Simulation summary

Q: What does HSE06 hybrid DFT give for a pair made of La substituting for Hf and H in an interstitial position (La_Hf–H_i) in monoclinic hafnium oxide (remark: the host may rearrange around La_Hf–H_i(+2); the host may rearrange around La_Hf(+1))?
A: The binding energy of the complex (La_Hf^{+} + H_i^{+} ⇌ (La_Hf-H_i)^{2+}, > 0 is attractive) is 0.10 eV.